Computed values

C substituting for Si at the coincidence interface of tetragonal MoSi2(110) with N-terminated WC-type TaN(0001), one solute atom per 0.71 nm², matched at 4:9 surface cells, rotated by 0.1°, TaN strained by 2.8% and 2.5%
functional: r²SCAN
remark: not checked against measurements; an idealized interface, with no sites tried inside the TaN; the fracture surfaces are metastable; the host has moments that may be an artifact
bulk-to-surface segregation energy (substitutional in MoSi2 to the TaN fracture face, negative when the surface is preferred): -0.53 eV